Simulation summary

According to r2SCAN, a sheet of MoSeS (space group C2/m) (1 layer) (remark: doubtful: it includes the strain energy of another functional's geometry) has a heat of formation of -0.9 eV per atom.
At the MACE-MPA-0 (machine-learned potential) level, Sn3S4Se2 (space group P3m1) (remark: doubtful: it includes the strain energy of another functional's geometry) shows a heat of formation of -0.3 eV per atom.
According to PBEsol, Co3Pd (space group Imm2) has a heat of formation of 0.1 eV per atom.
At the PET-MAD-S 1.6 (machine-learned potential) level, Bi3SbSeTe5 (space group Cm) shows a heat of formation of -0.3 eV per atom.
At the PBE level, defect chalcopyrite cadmium indium selenide shows a heat of formation of -0.6 eV per atom.
According to PBE, scandium oxide (space group C2/m) (remark: doubtful: it includes the strain energy of another functional's geometry) has a heat of formation of -3.6 eV per atom. Measurements on Sc2O3 (Ia-3) find a formation enthalpy of -1906.7 kJ/mol (298 K).
According to LDA, CdZn3O4 (space group R3m) (remark: doubtful: it includes the strain energy of another functional's geometry) has a heat of formation of -1.4 eV per atom.
At the PET-MAD-S 1.6 (machine-learned potential) level, B1 sodium fluoride shows a heat of formation of -3.0 eV per atom. Measurements on it find a formation enthalpy of -137.1 kcal/mol (villiaumite).
At the PBEsol level, SrCaTi2O6 (space group I-42m) shows a heat of formation of -3.3 eV per atom.
According to PET-OMat-S (machine-learned potential), Y3ErNi4Sb4 (space group P-43m) has a heat of formation of -0.9 eV per atom.
At the BLYP level, Ta3Nb3C5N (space group C2) (remark: doubtful: it includes the strain energy of another functional's geometry) shows a heat of formation of -0.4 eV per atom.
At the optB88-vdW level, an atomically thin sheet of 2H-molybdenum ditelluride (1-layer-thick film) (remark: doubtful: it includes the strain energy of another functional's geometry) shows a heat of formation of -0.1 eV per atom.
According to PBEsol, Ge5C7 (space group Cm) has a heat of formation of 0.8 eV per atom.
At the LDA level, CSi3 (space group P3m1) (remark: doubtful: it includes the strain energy of another functional's geometry) shows a heat of formation of 0.3 eV per atom.
At the PBE level, Si2GeSn (space group P3m1) shows a heat of formation of 0.1 eV per atom.
At the PET-OMat-S (machine-learned potential) level, Pb6S3SeTe2 (space group P2/m) shows a heat of formation of -0.5 eV per atom.
According to SevenNet-0+D3(BJ) (machine-learned potential), an atomically thin sheet of HfSnZr2O8 has a heat of formation of -2.7 eV per atom.
At the PBEsol level, MgCuO2 (space group P2_1/m) shows a heat of formation of -1.6 eV per atom.
At the r2SCAN level, AlNi (space group C2/m) (remark: doubtful: it includes the strain energy of another functional's geometry) shows a heat of formation of -0.6 eV per atom. In experiments on AlNi (B2, Pm-3m), the formation enthalpy is -120 kJ/mol.
According to PBEsol, Sc2GaAlO6 (space group R3) has a heat of formation of -3.1 eV per atom.
According to PBEsol, ScVAl2 (space group Pmmm) has a heat of formation of -0.3 eV per atom.
At the PET-MAD-S 1.6 (machine-learned potential) level, CuIn2S4 (space group Fd-3m) shows a heat of formation of -0.6 eV per atom.
According to PBE, Tl2VCS (space group P-6m2) has a heat of formation of 0.3 eV per atom.
According to PBE+D3(BJ), an atomically thin sheet of TlGa3Ge4Te4 (space group Cm) (1-layer-thick film) has a heat of formation of -0.1 eV per atom.
At the PET-OMAD-S (machine-learned potential) level, TaV4 (space group C2/m) shows a heat of formation of 0.0 eV per atom.
At the PBEsol level, Lu4IrCuZn2 (space group R-3m) shows a heat of formation of -0.5 eV per atom.
At the r2SCAN+rVV10 level, Li4Al3GaO8 (space group P1) (remark: doubtful: it includes the strain energy of another functional's geometry) shows a heat of formation of -2.8 eV per atom.
At the SevenNet-0+D3(BJ) (machine-learned potential) level, tolbachite (CuCl2) (space group C2/m) shows a heat of formation of -0.6 eV per atom. When CuCl2 (C2/m) is measured, the formation enthalpy is -0.7604 eV/atom (298 K).
According to BLYP, HfTi2N3 (space group P-3m1) (remark: doubtful: it includes the strain energy of another functional's geometry) has a heat of formation of -1.8 eV per atom.
At the PBE+D3(BJ) level, BiSbI6 (space group R3) shows a heat of formation of -0.7 eV per atom.
According to SevenNet-l3i5 (machine-learned potential), gamma-stannous fluoride has a heat of formation of -2.3 eV per atom. As measured, SnF2 (C2/c) has a formation enthalpy of -648.5 kJ/mol, or -2.24 eV/atom (298.15 K).
According to LAK, HfV2H4 (space group I4_1/a) (remark: doubtful: it includes the strain energy of another functional's geometry) has a heat of formation of -0.3 eV per atom.